DFT results

With DFT-r2SCAN, we obtain for vacancy-ordered double perovskite Cs2PtBr6 (Fm-3m) an average volume per atom of 35.0 Å^3/atom.
Calculations on ordered InSe$_{0.5}$S$_{0.5}$ (No. 160) with optB88-vdW (remark: doubtful: it includes the strain energy of another functional's geometry) yield a formation energy from the elements of -0.58 eV per atom.
With PW91, we obtain for a (010)-cut slab of K$_2$Au$_2$GeSe$_4$ (thickness ≈ 10 Å, indices referred to the ordered cell) a theoretical minimum direct band gap of 1.478 eV.
With RPBE, we obtain for a sheet of Pb4SO3 (remark: doubtful: the cell and its end members may not have kept one structure) a mixing enthalpy ΔH$_{mix}$ with respect to PbO and PbS in the same 2D structure of 112.8 meV/atom.
Calculations on ordered ZnS$_{0.8}$Te$_{0.2}$ (No. 119) with Stillinger-Weber (force field) (remark: without LO-TO splitting) yield a highest optical phonon frequency at Γ of 457 cm-1.
Calculations on SnSi$_2$Ge$_3$ (No. 156) with MACE-MPA-0 (machine-learned potential) yield a modulus of rigidity (Hill average) of 29.99 GPa, a modulus of elasticity (Hill average) of 78.04 GPa, a single-crystal elastic constant C11 of 107.3 GPa, a single-crystal elastic constant C12 of 44.19 GPa, a single-crystal elastic constant C13 of 42.29 GPa and a single-crystal elastic constant C33 of 117.4 GPa.
With DFT-PBEsol, we obtain for a neutral Co vacancy (site 1 of 2) in LiCo2 (P63/mmc) (36-atom cell, Li-rich) an E$_f$ of 1.59 eV.
Calculations on ordered NbAs$_{0.5}$P$_{0.5}$ (010) (No. 44) (t$_{film}$ = 10.1 Å) with DFT (LDA) yield an E$_{vac}$ − E$_F$ of 4.81 eV.